Computed values

Within r2SCAN+rVV10, the etch step (*Ge)2(*GeBr)GeBr + HBr(g) → (*Ge)(*GeBr)GeBr2 + *GeH (HBr breaking the Ge-Ge back bond) on Ge(100)-(2×1):Br with one Br per dimer atom (A_cell = 1.28 nm²) is found to have a zero-point correction to the activation barrier (from the adsorbed state) of -0.05 eV, a zero-point correction to the transition-state energy (relative to the separated reactants) of -0.03 eV, a zero-point correction to the adsorption energy before reaction of 0.02 eV and a zero-point correction to the reaction energy (from the separated reactants to the product) of 0.05 eV. Within RPBE ΔSCF on r2SCAN+rVV10 geometries, an S atom (bonded to 2 C, and to Mo of the surface) of intact adsorbed thiophene on pristine molybdenum (110) substrate (adsorbate coverage of 0.89 per nm²) (remark: its lab check passed, but had no case like this; at best metastable, as a reacted form is lower) is found to have a core-level S 2p3/2 binding energy (from the Fermi level, calibrated to one measured line) of 163.21 eV. Within HSE06 on r2SCAN geometries, a PKA on the Si sublattice of Si (space group No. 227) (PKA bonded to 4 Si, 144-atom supercell, T = 0 K, recoil about 3° off [100] and 52° from the direction to a bonded neighbor, impact parameter 1.9 Å with the Si atom 1.4 Å ahead, single trajectory at a PKA energy of 15.7 eV) (remark: not checked against measurements) is found to have a potential energy over the perfect crystal's (at the trajectory's highest frame) of 14.57 eV. Within harmonic transition-state theory on rev-vdW-DF2, the surface reaction NH3(ads) + F(ads) → NH2(ads) + HF(ads) on γ-TiAl(110), Al-terminated (remark: this method missed its lab check on barriers; a lower minimum lies just before the saddle) is found to have a log10 of the forward rate constant in s⁻¹ (200 °C, per site at unit coverages) of -3.0, a log10 of the forward rate constant in s⁻¹ (300 °C, per site at unit coverages) of -0.3 and a log10 of the forward rate constant in s⁻¹ (400 °C, per site at unit coverages) of 1.6. A surface Si atom (bonded to 4 Ni and Si, and to O of the adsorbate; 0.1 Å above the adsorbate-free surface's top heavy atom) beside reacted N2O (split into N2 (on Ni) and O (on Si)) on clean (010)-oriented NiSi surface (Pnma convention, b shorter than a and c) (adsorbate coverage of 0.89 per nm²) was studied in r2SCAN on r2SCAN+rVV10 geometries (remark: the thin slab distorts; the surface is metastable, as it has a lower form; other products may be lower), where its Bader charge of Si (ground state) equals 1.08 e and its Bader charge of Si (with the core hole, counting its charge) equals 0.40 e. The band of the Si-O stretch of OH bonded to Si (mixed with the bend of OH bonded to Si; motion of the slab's own bonds; 3 modes per cell) at the reacting site before the step O-H* + Mo(NtBu)2(NMe2)2 → O-Mo(NtBu)2(NMe2)* + HNMe2 on hydroxylated (101) face of α-cristobalite SiO2 with 4.9 OH nm⁻² present as single silanols (1.6 nm² per periodic cell) was studied in rev-vdW-DF2, where its mean length of the stretching bonds equals 1.645 Å. Within DFT-PBEsol, TiO2 anatase (pseudomorphic (100) layer, biaxial strain ε∥ = 0%, I41/amd, indexed on the ideal anatase cell) (remark: the same calculation in PBEsol on the r2SCAN+rVV10 structure missed its lab check) is found to have an optical permittivity along a of 6.86, an optical permittivity along b of 6.86 and an optical permittivity along c of 6.28. the dissociation of adsorbed AlH(CH3)2Cl into adsorbed Al(CH3)2Cl and H on the Al/Co-terminated CoAl(110) surface was studied in r2SCAN+rVV10//rev-vdW-DF2 (remark: this method puts whole depositions too far uphill; the slab's lower magnetic state isn't used), where its reaction energy (each species adsorbed separately) equals -0.29 eV.